| Formula | Symmetry | Case | Functional | Remark | Result | expt. |
|---|---|---|---|---|---|---|
| hexagonal KAs4O6Br | P6/mmm, No. 191 | conduction-band electrons | r2SCAN+SOC | - | thermopower at 900 K for a doping level of 1e+18 cm⁻³ -759 uV/K; thermopower at 900 K for a doping level of 1e+19 cm⁻³ -561 uV/K; thermopower at 900 K for a doping level of 1e+20 cm⁻³ -364 uV/K; thermopower at 900 K for a doping level of 1e+21 cm⁻³ -176 uV/K | - |
| triclinic Ba5Ti2N6 | P-1, No. 2 | 600 K | r2SCAN | - | cubic anharmonic force as a percentage of the harmonic force at classical thermal displacements 21; percentage contribution of four-phonon processes to the scattering of heat-carrying phonons 24; wave-like tunneling share of κ_L in percent 54 | - |
| orthorhombic SrV2O6 | Pnma, No. 62 | - | r2SCAN | - | 1D u_rms(Sr) at 0 K 0.041 Å; 1D u_rms(V) at 0 K 0.039 Å; 1D u_rms(O) at 0 K 0.059 Å | - |
| cubic Ba2ScAsO6 | Fm-3m, No. 225 | - | r2SCAN | - | highest phonon frequency ω_max 716 cm^-1; first moment of the normalized phonon density of states 325 cm^-1; equivalent Debye temperature for the first phonon frequency moment 624 K; max. phononic bandgap width 93 cm^-1; zero-point energy 60.5 meV per atom; heat capacity per unit mass at constant volume and 298 K 0.406 kJ/(kg K) | - |
| orthorhombic RhSe2 | Pnma, No. 62 | - | PBEsol | - | total e–ph coupling constant 0.25; share of the total EPC constant due to the three lowest-frequency phonon branches 13 %; superconducting transition temperature 0.00 K; superconducting Tc from anisotropic theory 0.00 K; γ (with electron-phonon mass enhancement) 2.8 mJ/(K² mol of formula units); DOS at E_F summed over both spin channels 0.31 per eV per atom | RhSe2 (C2, Pa-3): superconducting temperature = 6 K |
| Ba3Y(BO3)3 | R-3 | holes | r2SCAN+SOC | The holes are so heavy that they may hop rather than move in bands, which the calculation assumes | thermopower at 600 K for a doping level of 1e+18 cm⁻³ 798 uV/K; thermopower at 600 K for a doping level of 1e+19 cm⁻³ 600 uV/K; thermopower at 600 K for a doping level of 1e+20 cm⁻³ 401 uV/K; thermopower at 600 K for a doping level of 1e+21 cm⁻³ 198 uV/K | - |
| B20 PdAl | - | - | r2SCAN+SOC | The undoped crystal's own electrons and holes change the coefficient by 10 μV/K or more up to 10²¹ per cm³ at 300 K, up to 10²¹ at 600 K and up to 10²¹ at 900 K, and the second set's often at heavier doping and lower temperature too. Those values hang on the overlap, and on giving electrons and holes the same relaxation time. HSE06 gives these bands no gap | intrinsic thermopower at 300 K with a scattering rate proportional to the density of states -9 uV/K; intrinsic thermopower at 600 K with a scattering rate proportional to the density of states -17 uV/K; intrinsic thermopower at 900 K with a scattering rate proportional to the density of states -27 uV/K | - |
| monoclinic PtGe2Te2S2 | C2/m, No. 12 | - | r2SCAN+rVV10 | - | root mean square displacement (RMSD) of Pt along the crystallographic a axis at 298 K 0.076 Å; root-mean-square displacement of platinum atoms along b at 298 K 0.066 Å; Pt c-axis RMS displacement at 298 K 0.092 Å; root mean square displacement (RMSD) of Ge along the crystallographic a axis at 298 K 0.085 Å; root-mean-square displacement of germanium atoms along b at 298 K 0.089 Å; Ge c-axis RMS displacement at 298 K 0.114 Å | - |